DFT results

crystal & symmetry & case & theory & remark & result \\
\hline
aqueous cleavage of the Si-N bond of Si(NH2)2(OH)-NHSiH3 (a cluster model of silicon nitride) by water (helped by acetic acid) & - & 3 additional explicit water molecules, 1 M etchant, associative pathway, not the lowest path found & PBE0-D3(BJ)/SMD//B3LYP-D4 & this method missed its lab check; ωB97M-V's Si-N barriers are far below those from measured etch rates & ΔG‡ at 25 °C (maximum rise in G from the reactants or any prior minimum) 59.5 kJ/mol \\
gas-phase dissociation SiH3(dmae) → SiH2(dmae) + H & - & dmae: 2-dimethylaminoethoxo & PBE0-D3(BJ)//ωB97X-D3(BJ) & not checked against measurements & bond dissociation energy at 0 K 3.61 eV \\
Si(110) surface with all other sites capped by H & - & band of the bend of GeH bonded to Si (one mode per cell) at the reacting site after the step GeH3* → GeH* + H2(g) (at two bonded surface atoms (Si-GeH3 and Si-H)), cell area 1.3 nm² & rev-vdW-DF2 & the product may have lower forms & harm. freq. 518 cm⁻¹ \\
CH$_3$C adsorbed on Al/Rh-terminated RhAl(110) & - & surface cell area 1.01 nm² & optB88-vdW//rev-vdW-DF2 & not checked against measurements & mean formation energy per adsorbate at 7.9 per nm², against CH$_4$(g) and H$_2$(g) 2.56 eV; mean formation energy per adsorbate at 8.9 per nm², against CH$_4$(g) and H$_2$(g) 2.66 eV; mean formation energy per adsorbate at 9.9 per nm², against CH$_4$(g) and H$_2$(g) 2.76 eV \\
silicon nitride wet-etch step in which aqueous H$_3$O⁺ breaks the Si-N bond of the model cluster SiF$_3$-NH$_2$ by acid hydrolysis & - & associative pathway, 3 additional explicit waters, etchant concentration 1 mol/L & ωB97M-V/C-PCM//B3LYP-D4 & this method missed its lab check; in ωB97M-V/SMD it lies below a neighboring minimum, so is no barrier from that side; probably too high, as the hydronium must stay beside the bond & G$_{rel}$ of the 2nd TS (H transfer, 25 °C, reference: reactants at infinite separation) 38.5 kJ/mol \\
monoclinic P21/c HfO$_2$ co-doped with La (6.25%) and Ta (6.25%) on the cation sublattice & - & epitaxial constraint: polar phase (001), biaxial strain 0%, orientation of lowest energy for this phase, 1 SQS, Hf$_{28}$La$_2$Ta$_2$O$_{64}$ & r²SCAN+rVV10 & not checked against measurements & mean static relative permittivity at constant strain 18.8; static permittivity normal to the film at fixed strain, with its long axis along the film's normal and its twofold axis in the film's plane 15.6; mean electronic dielectric constant 4.67; smallest principal value of ε$_r$^S (static) 15.2; intermediate principal static dielectric constant at constant strain 20.2; highest principal component of the static clamped-strain permittivity 20.9 \\
β-Si3N4 & P63/m & P on Si's site next to interstitial H, charge +1, spin 1/2, about C1 symmetry, nucleus: Si with 4 N at 1.73 to 1.74 Å, 2.66 Å from the atom with the most spin & r²SCAN on HSE06 geometries & this charge is never the stable one & Voronoi spin population of the atom -0.002 electrons \\
orthorhombic (Pca2_1) Hf$_{0.5}$Zr$_{0.5}$O$_2$(001) ferroelectric capacitor with Ti-terminated TiN(111) electrodes at zero bias & - & 10 cation planes thick, ordered alloy, rock-salt TiN strained to fit the film, abrupt single-domain model, polarization counted from cubic fluorite, planes counted from the interface that the polarization points away from & r²SCAN+rVV10 & not checked against measurements; the film became distorted at an interface & DOS at the Fermi level in cation layer 1 0.23 per eV per cation; DOS at the Fermi level in cation layer 2 0.013 per eV per cation; DOS at the Fermi level in cation layer 3 0.0018 per eV per cation; DOS at the Fermi level in cation layer 4 0.00017 per eV per cation; DOS at the Fermi level in cation layer 5 6.2e-05 per eV per cation; DOS at the Fermi level in cation layer 6 0.00023 per eV per cation \\
P21/c monoclinic HfO$_2$ with cation-site Nb (3.12%) and anion-site N (1.56%) & - & relaxed lattice parameters and positions (zero stress), one Hf$_{31}$NbO$_{63}$N SQS, no configurational averaging & HSE06 on r²SCAN+rVV10 geometries & not checked against measurements & relative energy (polar Pca2_1 phase = 0) -73.1 meV per formula unit \\
ferroelectric orthorhombic hafnium(IV) oxide & - & $\mathrm{Cr_{i}}$, growth conditions chosen to minimise the dopant's formation energy, Cr chemical potential 0 eV referenced to the element & r²SCAN with HSE06 band edges & a lower state may be missing; an unsure finite-size correction; not checked against measurements & formation energy E$_f$ of the defect with charge +5 for a Fermi level at the top of the valence band -8.22 eV; formation energy E$_f$ of the defect with charge +4 for a Fermi level at the top of the valence band -7.74 eV \\
α-cristobalite SiO2(101) with 4.9 single silanols per nm² & - & O atom (in a molecule with no bond to the surface; bonded to H and O; accepting an H bond from O) of intact adsorbed H2O2, coverage 0.61 per nm² & r²SCAN ΔSCF on r²SCAN+rVV10 geometries & its lab check passed, but had no case like this; less sure, as electrons probably drifted into a level that the hole pulls down & O 1s binding energy (referenced to the vacuum level of the adsorbate-free surface, calibrated to one measured line) 540.87 eV; O 1s core-level shift with respect to the substrate line 2.90 eV; ΔBE_final(O 1s) vs. substrate peak 0.54 eV \\
the gas-phase dissociative ionization e⁻ + W(PH3) → W⁺ + PH3 + 2 e⁻ & - & - & PBE0-D3(BJ)//ωB97X-D3(BJ) & not checked against measurements; a ground state's spin is unsure; the neutral has a lower form & 0 K thermochemical threshold energy 8.49 eV \\